Calculated properties

orthorhombic MgHg₂Te₃ in Imm2, substitutional Ga impurity at the Mg site, 1 in every 5 substituted | r²SCAN (remark: doubtful) | substitution energy 1.73 eV
trigonal GaAl₅ in P3̄m1, substitutional Ge impurity at the Ga site, 1 in every 4 substituted | MS-PBEl | substitution energy 0.26 eV
orthorhombic Sc₄In₃N₇ in Imm2, substitutional Sn impurity at the In site (site 3 of 3), 1 in every 6 substituted | GGA-PBEsol | substitution energy 0.52 eV
Cu2InGaS4 in I-42m, Ag substituting for Cu, 1 in 8 | r²SCAN | substitution energy 0.50 eV
A15 trivanadium silicide, substitutional Ni impurity at the vanadium site, 1 in every 24 substituted | r²SCAN | substitution energy -0.31 eV
triclinic Ge₆S₃SeTe₂ in P1, substitutional Bi impurity at the Te site (site 1 of 2), 1 in every 4 substituted | AM05 (remark: doubtful: it includes the strain energy of another functional's geometry) | substitution energy 0.91 eV
cubic CaYIr₄ in F4̄3m, substitutional Lu impurity at the Y site, 1 in every 4 substituted | HSE | substitution energy 0.09 eV
orthorhombic Ca₂TaPt₃Ge₄ in C222, substitutional Al impurity at the Ge site (site 3 of 3), 1 in every 12 substituted | optB88-vdW (remark: doubtful: it includes the strain energy of another functional's geometry) | substitution energy 0.26 eV
monoclinic potassium dititanate (K₂Ti₂O₅) in C2/m, substitutional N impurity at the O site (next to 1 Ti), 1 in every 20 substituted | SevenNet-l3i5 (machine-learned potential) | substitution energy 4.93 eV
hexagonal Sc₄InN₃ in P6₃/mmc, substitutional Zr impurity at the Sc site (3-fold site), 1 in every 24 substituted | GGA-PBEsol | substitution energy 0.32 eV
monoclinic Nb₅V in C2/m, substitutional Ta impurity at the Nb site (site 3 of 3), 1 in every 20 substituted | MS-PBEl (remark: doubtful: it includes the strain energy of another functional's geometry) | substitution energy -0.01 eV
rhombohedral Cd₅S₃Te₂ in R3m, substitutional Cl impurity at the S site (site 2 of 3), 1 in every 12 substituted | r²SCAN (remark: doubtful) | substitution energy 0.45 eV
orthorhombic MgZnS₂ in Pna2₁, substitutional O impurity at the S site (site 2 of 2), 1 in every 16 substituted | SevenNet-0 (machine-learned potential) | substitution energy -1.05 eV
K2NiF4-type distrontium ruthenate, substitutional As impurity at the O site (next to 1 Ru), 1 in every 20 substituted | r²SCAN | substitution energy 5.92 eV
orthorhombic Pt₈In₂P in Cmmm, substitutional Sn impurity at the In site, 1 in every 6 substituted | vdW-DF2 (remark: doubtful: it includes the strain energy of another functional's geometry) | substitution energy 0.23 eV
cubic Cr₂₃C₆ in Fm3̄m, substitutional Lu impurity at the Cr site (3-fold site), 1 in every 23 substituted | GGA-PBEsol | substitution energy 2.44 eV
CsLaTe2 in R-3m, P substituting for Te, 1 in 14 | r²SCAN | substitution energy 2.63 eV
tetragonal Mg₂LaPd₂ in I4/mmm, substitutional Ce impurity at the La site, 1 in every 5 substituted | MACE-MPA-0 (machine-learned potential) | substitution energy 0.52 eV
tetragonal RuAl₂ in I4/mmm, substitutional Ni impurity at the Al site, 1 in every 18 substituted | HSE (remark: doubtful: it includes the strain energy of another functional's geometry) | substitution energy 1.65 eV
β-W-type Nb₃In, substitutional Hf impurity at the Nb site, 1 in every 24 substituted | HSE (remark: doubtful: the cell isn't fully relaxed) | substitution energy -0.38 eV
CsCl-type PdAl, substitutional Cd impurity at the Pd site, 1 in every 16 substituted | MACE-MPA-0 (machine-learned potential) | substitution energy 2.39 eV
TiS3 in P21/m, Pd substituting for Ti, 1 in 8 | rVV10 | substitution energy 4.33 eV
orthorhombic BeSiN2 in Pna21, In substituting for Si, 1 in 8 | r2SCAN+D3(BJ) (remark: doubtful: it includes the strain energy of another functional's geometry) | substitution energy 6.80 eV
B1 magnesium selenide, substitutional Bi impurity at the Se site, 1 in every 27 substituted | mBEEF (remark: doubtful: it includes the strain energy of another functional's geometry) | substitution energy 4.26 eV
rhombohedral Zr₂Nb₃Fe in R3̄m, substitutional Ru impurity at the Fe site, 1 in every 4 substituted | AM05 (remark: doubtful: it includes the strain energy of another functional's geometry) | substitution energy -0.75 eV
orthorhombic tantalum(V) nitride, substitutional Re impurity at the Ta site (site 2 of 2), 1 in every 18 substituted | optB86b-vdW (remark: doubtful: it includes the strain energy of another functional's geometry) | substitution energy 4.55 eV
MgMoIr2 in P4/mmm, Pd substituting for Ir, 1 in 16 | r2SCAN+SOC (remark: doubtful: it includes the strain energy of another functional's geometry) | substitution energy 0.03 eV
trigonal RhGe₄ in P3₁21, substitutional Al impurity at the Ge site (site 1 of 3), 1 in every 24 substituted | GGA-PBEsol | substitution energy -0.41 eV
chalcopyrite CdSnAs2 in I-42d, Cu substituting for Cd, 1 in 8 | HSE (remark: doubtful: it includes the strain energy of another functional's geometry) | substitution energy 1.09 eV
monoclinic Sc₄SbS₂ in P2₁/m, substitutional B impurity at the S site, 1 in every 8 substituted | PET-MAD-S 1.6 (machine-learned potential) | substitution energy 2.85 eV
tetragonal Zr₄GaSb in P4/mcc, substitutional Zn impurity at the Ga site, 1 in every 4 substituted | r²SCAN | substitution energy 1.13 eV
monoclinic Rb₂SrSn₂Se₄ in C2/m, substitutional I impurity at the Se site (7-fold site), 1 in every 12 substituted | MACE-MPA-0+D3(BJ) (machine-learned potential) | substitution energy 0.16 eV